Calculated properties

[ωB97M-V//ωB97X-D3(BJ)] gas-phase dissociative electron attachment e⁻ + Ta(NEt2) → Ta + NEt2⁻ (remark: not checked against measurements; an atom's spin-orbit lowering may be too small): thermodynamic energy threshold E_thr at 0 K = 2.69 eV
[CCSD(T)//ωB97X-D3(BJ)] gas-phase dissociative ionization e⁻ + TiCl(NMe2) → TiCl + NMe2⁺ + 2 e⁻ (remark: not checked against measurements; a ground state's spin is unsure; the ion is taken intact, though it has a lower isomer): thermodynamic energy threshold E_thr at 0 K = 12.77 eV
[B2GP-PLYP-D3(BJ)//ωB97X-D3(BJ)] the gas-phase dissociative ionization e⁻ + Rh(allyl)3 → Rh(allyl)2 + allyl⁺ + 2 e⁻ (remark: not checked against measurements): thermodynamic energy threshold E_thr at 0 K = 10.44 eV
[B2GP-PLYP-D3(BJ)//ωB97X-D3(BJ)] the gas-phase dissociative electron attachment e⁻ + Rh(OH)2 → Rh(OH) + OH⁻ (remark: not checked against measurements): thermodynamic energy threshold E_thr at 0 K = 1.56 eV
[B2GP-PLYP-D3(BJ)//ωB97X-D3(BJ)] gas-phase dissociative ionization e⁻ + BH(OMe) → BH⁺ + OCH3 + 2 e⁻ (remark: not checked against measurements): thermodynamic energy threshold E_thr at 0 K = 14.72 eV
[B2GP-PLYP-D3(BJ)//ωB97X-D3(BJ)] gas-phase dissociative electron attachment e⁻ + SnH(vinyl) → Sn(vinyl)⁻ + H (remark: not checked against measurements): thermodynamic energy threshold E_thr at 0 K = 1.54 eV
[CCSD(T)//ωB97X-D3(BJ)] gas-phase electron-impact dissociative ionization e + SiBrI → SiBr⁺ + I + 2e (remark: not checked against measurements): thermodynamic energy threshold E_thr at 0 K = 10.09 eV
[ωB97M-V//ωB97X-D3(BJ)] gas-phase negative ion formation via e⁻ + RuClBr3 → RuBr3 + Cl⁻ (remark: not checked against measurements): thermodynamic energy threshold E_thr at 0 K = -1.12 eV
[B2GP-PLYP-D3(BJ)//ωB97X-D3(BJ)] gas-phase EI fragmentation pathway SiH(CF3) + e⁻ → [SiH]⁺ + CF3 + 2e⁻ (remark: not checked against measurements): thermodynamic energy threshold E_thr at 0 K = 10.80 eV
[ωB97M-V//ωB97X-D3(BJ)] gas-phase negative ion formation via e⁻ + RuO2Cl2 → RuOCl2 + O⁻ (remark: not checked against measurements; unsure, as CCSD(T) disagrees; a ground state's spin is unsure): thermodynamic energy threshold E_thr at 0 K = 1.91 eV
[CCSD(T)//ωB97X-D3(BJ)] appearance of Br⁺ from gaseous TaOBr under electron impact (co-products: TaO + 2 e⁻) (remark: not checked against measurements; a ground state's spin is unsure): thermodynamic energy threshold E_thr at 0 K = 15.19 eV
[r2SCAN-D4//ωB97X-D3(BJ)] gas-phase dissociative ionization e⁻ + NiCl2(SMe2) → NiCl2⁺ + Me2S + 2 e⁻ (remark: not checked against measurements; a ground state's spin is unsure): thermodynamic energy threshold E_thr at 0 K = 12.53 eV
[r2SCAN-D4//ωB97X-D3(BJ)] gas-phase ion-pair formation e⁻ + PCl2(NEt2) → PCl(NEt2)⁺ + Cl⁻ + e⁻ (remark: not checked against measurements): thermodynamic energy threshold E_thr at 0 K = 6.35 eV
[ωB97M-V//ωB97X-D3(BJ)] gas-phase DEA reaction SiBr3 + e⁻ → SiBr2⁻ + Br (remark: not checked against measurements): thermodynamic energy threshold E_thr at 0 K = 0.65 eV
[B2GP-PLYP-D3(BJ)//ωB97X-D3(BJ)] the gas-phase ion-pair formation e⁻ + BCl(NMe3) → B(NMe3)⁺ + Cl⁻ + e⁻ (remark: not checked against measurements): thermodynamic energy threshold E_thr at 0 K = 6.43 eV
[r2SCAN-D4//ωB97X-D3(BJ)] the gas-phase dissociative ionization e⁻ + NbOBr3 → NbBr3 + O⁺ + 2 e⁻ (remark: not checked against measurements): thermodynamic energy threshold E_thr at 0 K = 21.34 eV
[ωB97M-V//ωB97X-D3(BJ)] the gas-phase dissociative ionization e⁻ + SeHI → SeH⁺ + I + 2 e⁻ (remark: not checked against measurements): thermodynamic energy threshold E_thr at 0 K = 11.37 eV
[B2GP-PLYP-D3(BJ)//ωB97X-D3(BJ)] gas-phase dissociative electron attachment e⁻ + HfCpH → HfCp⁻ + H (remark: not checked against measurements; a ground state's spin is unsure; a structure keeps a stray imaginary mode; spin-contaminated): thermodynamic energy threshold E_thr at 0 K = 2.74 eV
[PBE0-D3(BJ)//ωB97X-D3(BJ)] the gas-phase dissociative electron attachment e⁻ + SH(OEt) → SH⁻ + OEt (remark: not checked against measurements; a structure keeps a stray imaginary mode): thermodynamic energy threshold E_thr at 0 K = 0.20 eV
[r2SCAN-D4//ωB97X-D3(BJ)] appearance of Cl⁺ from gaseous TeCl4 under electron impact (co-products: TeCl3 + 2 e⁻) (remark: not checked against measurements): thermodynamic energy threshold E_thr at 0 K = 15.51 eV
[r2SCAN-D4//ωB97X-D3(BJ)] appearance of O⁺ from gaseous HNCO under electron impact (co-products: HNC + 2 e⁻), parent molecule: isocyanic acid: thermodynamic energy threshold E_thr at 0 K = 19.83 eV
[r2SCAN-D4//ωB97X-D3(BJ)] the gas-phase dissociative ionization e⁻ + B(O)H → BH⁺ + O + 2 e⁻ (remark: not checked against measurements): thermodynamic energy threshold E_thr at 0 K = 19.21 eV
[r2SCAN-D4//ωB97X-D3(BJ)] appearance of O⁺ from gaseous MoOF2 under electron impact (co-products: MoF2 + 2 e⁻) (remark: not checked against measurements): thermodynamic energy threshold E_thr at 0 K = 20.57 eV
[r2SCAN-D4//ωB97X-D3(BJ)] gas-phase DEA reaction GaH2F + e⁻ → GaHF⁻ + H (remark: not checked against measurements): thermodynamic energy threshold E_thr at 0 K = 1.61 eV